With DFT-r2SCAN, we obtain for Hf impurity at the bcc-Mo Σ13(510)[001] STGB (Mo substitutional site, 1.6 Å off the boundary plane, 1 solute/0.76 nm²) (remark: this method missed its lab check) a segregation energy ΔE_seg from a bulk Mo substitutional site (negative if bound) of -0.07 eV.